{"formula": "Ni2SiO4", "sg": "Fd-3m", "case": "neutral O vacancy, O-rich", "xc": "r²SCAN+U", "E_f [eV]": 5.82}
{"formula": "K2BiSbTe4", "sg": "R-3m", "case": "neutral Sb vacancy, Sb-rich", "xc": "r²SCAN+rVV10", "E_f [eV]": 2.32}
{"formula": "hexagonal YInS2", "sg": "P63/mmc", "case": "neutral S vacancy defect (Vac(S)), S-rich", "xc": "r²SCAN+rVV10", "E_f [eV]": 4.15}
{"formula": "orthorhombic Hf4Au2Zn", "sg": "Cmmm", "case": "neutral Zn vacancy defect (Vac(Zn)), Zn-rich", "xc": "DFT (r2SCAN)", "E_f [eV]": 1.67}